Calculated properties

At the r2SCAN+rVV10 level, tetragonal Hf₅BN₄ (I4/m, no. 87) shows a shear elastic modulus of 185 GPa and a Young modulus of 449 GPa. According to PBEsol, the (001) surface of NbCoB2 (Pnma) (no spin) has a surface energy γ of 3.17 J m⁻².